{"formula": "monoclinic hafnium oxide", "case": "substitutional tungsten impurity at the hafnium site paired with a vacancy on the oxygen sublattice, O site with 4 Hf ligands, mean bond length 2.20 Å, net spin moment 2 μB when the charge is +2 and 1 μB when it is +1, metastable geometry at charge +2", "xc": "r2SCAN + one-dimensional multiphonon theory with HSE06 coupling", "remark": "other routes probably dominate; such values missed their lab check badly, and real capture can be far faster", "direct non-radiative multiphonon capture cross-section for electrons at 300 K, defect initially in charge state +2 [cm²]": 4.3e-19}
{"formula": "4H-silicon carbide", "sg": "P6_3mc", "case": "silicon antisite on the carbon site paired with a vacancy on the carbon sublattice, hexagonal and quasi-cubic C sites, net spin 1 μB at charge +1 and 0 μB at charge 0, metastable configuration at charge +1", "xc": "HISS + one-dimensional multiphonon theory with HSE06 coupling", "remark": "other routes probably dominate; such values missed their lab check badly, and real capture can be far faster", "direct non-radiative multiphonon capture cross-section for electrons at 300 K, defect initially in charge state +1 [cm²]": 5.2e-21}
{"formula": "α-alumina", "case": "platinum interstitial defect, net magnetization 1 μB (q = -1), 0 μB (q = -2), metastable geometry for q = -1", "xc": "HSE06 + one-dimensional multiphonon theory", "remark": "one charge is never the lowest (negative U); one vibration describes it poorly; depends on where the coupling is taken; such values missed their lab check badly, and real capture can be far faster", "direct non-radiative multiphonon capture cross-section for electrons at 300 K, defect initially in charge state -1 [cm²]": 7e-19, "direct non-radiative multiphonon capture cross-section for electrons at 150 K, defect initially in charge state -1 [cm²]": 9.1e-20, "direct non-radiative multiphonon capture cross-section for electrons at 450 K, defect initially in charge state -1 [cm²]": 2.7e-18, "Cn (300 K, direct multiphonon capture, defect charge q = -1 before capture) [cm³/s]": 1.3e-11, "Eσ for electron capture near 300 K, initial charge state q = -1 [eV]": 0.08}
{"formula": "wurtzite aluminum nitride", "sg": "P6_3mc", "case": "substitutional technetium impurity at the aluminum site, net magnetization 0 μB (q = 0), 1 μB (q = -1), metastable geometry for q = -1", "xc": "r2SCAN + one-dimensional multiphonon theory with HSE06 coupling", "remark": "such values missed their lab check badly, and real capture can be far faster", "direct non-radiative multiphonon capture cross-section for electrons at 300 K, defect initially in charge state 0 [cm²]": 1.6e-17}
{"formula": "β-silicon nitride", "sg": "P6_3/m", "case": "substitutional germanium impurity at the silicon site paired with a substitutional phosphorus impurity at the silicon site, M_tot = 0 μ_B at q = +1, M_tot = 1 μ_B at q = 0", "xc": "r2SCAN + one-dimensional multiphonon theory with HSE06 coupling", "remark": "one charge is never the lowest (negative U); from an extrapolated curve; near or past the s-wave limit, so it only shows fast capture; such values missed their lab check badly, and real capture can be far faster", "direct non-radiative multiphonon capture cross-section for electrons at 300 K, defect initially in charge state +1 [cm²]": 2e-12}
{"formula": "wurtzite GaN", "sg": "P63mc", "case": "Ca on Ga's site next to Mn on Ga's site, net spin 4 μB at charge -1 and 5 μB at charge -2", "xc": "HSE06 + one-dimensional multiphonon theory", "remark": "the pair isn't bound at some charges; from an extrapolated curve; other routes probably dominate; such values missed their lab check badly, and real capture can be far faster", "hole capture cross-section σp at 300 K via direct multiphonon emission, defect charge q = -2 before capture [cm²]": 2.9e-24, "hole capture cross-section σp at 450 K via direct multiphonon emission, defect charge q = -2 before capture [cm²]": 2e-23, "direct multiphonon hole capture coefficient at 300 K for the defect in charge state -2 [cm³/s]": 2.9e-17, "activation energy of the hole capture cross section near 300 K for charge state -2 [eV]": 0.09}
{"formula": "β-gallium oxide", "case": "substitutional potassium impurity at the gallium site, Ga site with 6 O ligands, mean bond length 2.00 Å, net spin moment 1 μB when the charge is -1 and 0 μB when it is -2", "xc": "DD-r2SCAN + one-dimensional multiphonon theory with HSE06 coupling", "remark": "one charge is never the lowest (negative U); the host also self-traps holes; from an extrapolated curve; such values missed their lab check badly, and real capture can be far faster", "hole capture cross-section σp at 300 K via direct multiphonon emission, defect charge q = -2 before capture [cm²]": 2.6e-16}
{"formula": "c-silicon", "case": "carbon substitutional paired with a chlorine interstitial defect, net magnetization 1 μB (q = 0), 0 μB (q = -1), metastable geometry for q = 0", "xc": "DD-r2SCAN + one-dimensional multiphonon theory with HSE06 coupling", "remark": "it has rearranged away from the named sites; such values missed their lab check badly, and real capture can be far faster", "direct non-radiative multiphonon capture cross-section for electrons at 300 K, defect initially in charge state 0 [cm²]": 9.1e-16}